{"compound": "Fe5B2Si", "space_group": "I4/mcm", "system": "-0.8% (001) biaxial strain", "method": "PET-OMat-S (machine-learned potential)", "energy relative to the unstrained cell [meV/atom]": 1.286, "mean in-plane stress, positive in tension [GPa]": -2.678}
{"compound": "Al3P2As", "space_group": "P3m1", "system": "on the lattice of Ga3P2As", "method": "r2SCAN0", "calculated smallest direct gap [eV]": 4.210}